Calculated properties

formula, symmetry, functional, crystal density [g/cc], signed distance to the hull of all other phases (positive above) [meV per atom], cohesive energy per atom [eV/atom]
Na2Se2O7, No. 2, r²SCAN, 3.41, -12, 3.62